Compound, Symmetry, Method, Result
orthorhombic La2U2Se9, No. 51, r2SCAN+rVV10, Bader volume averaged over La sites 21.4 Å^3; Bader volume averaged over U sites 19.3 Å^3; Bader volume averaged over Se sites 26.6 Å^3
tetragonal BaMg2PtIn, No. 107, r2SCAN meta-GGA, Bader volume averaged over Ba sites 27.8 Å^3; Bader volume averaged over Mg sites 8.9 Å^3; Bader volume averaged over Pt sites 42.9 Å^3; Bader volume averaged over In sites 42.7 Å^3
orthorhombic Cs2MnV2O6Cl2, No. 35, r2SCAN+U, Bader volume averaged over Cs sites 36.4 Å^3; Bader volume averaged over Mn sites 12.1 Å^3; Bader volume averaged over V sites 7.8 Å^3; Bader volume averaged over O sites 18.1 Å^3; Bader volume averaged over Cl sites 32.7 Å^3
Na2CeVF8, P2/m, r2SCAN+U, Bader volume averaged over Na sites 8.2 Å^3; Bader volume averaged over Ce sites 17.8 Å^3; Bader volume averaged over V sites 8.1 Å^3; Bader volume averaged over F sites 14.8 Å^3